[r²SCAN] Rb₄MgPu₃O₁₂ (#229): energy above the hull (EAH) = 56 meV per atom, cohesive energy per atom = 4.96 eV per atom, crystal density = 7.04 g/cm^3, formation energy with SOC = -2.610 eV per atom